Simulation summary

| Formula | Space group | System | Functional | Remark | Theoretical band gap [eV] |
|---|---|---|---|---|---|
| FePt2 intermetallic | #139 | (001)-oriented surface, 11.3 Å thick film | HSEsol | - | 0.00 |
| K2PtAs2 (potassium platinum arsenide) | #63 | (100)-oriented surface, 6.3 Å thick film | HISS | - | 1.07 |
| Ba2NbO4 (barium niobium oxide) | #139 | - | HLE17 | - | 0.00 |
| Ca3FeN3 (calcium iron nitride) | #63 | - | DFT-HSE06 | doubtful | 1.16 |
| SnCdAg2TeS2Se | #8 | - | M06-2X | - | 3.29 |
| Mg2VI6 (magnesium vanadium iodide) | #12 | 2D sheet, 2 ML | HSE06+D3(BJ) | - | 3.86 |
| HfTaSi (hafnium tantalum silicide) | - | (001) slab, ≈7-Å-thick layer with the outermost Hf substituted by Zr, indices in the ordered crystal's lattice basis | DFT-PBEsol | - | 0.00 |
| Mg2Au2Ag intermetallic | #127 | (101)-oriented surface, 11.9 Å thick film | HISS | - | 0.00 |